Calculated properties

Q: What does r2SCAN give for Ta2O2(SO4)3 [Pna21]?
A: The d$_{NN}$(S–O) is 1.42 Å and the d$_{NN}$(Ta–O) is 1.70 Å.

Q: What does r2SCAN give for Sc$_2$ZrNbN$_4$ [No. 10]?
A: The d$_{NN}$(Sc–N) is 2.23 Å, the d$_{NN}$(Nb–N) is 2.24 Å and the d$_{NN}$(Zr–N) is 2.25 Å.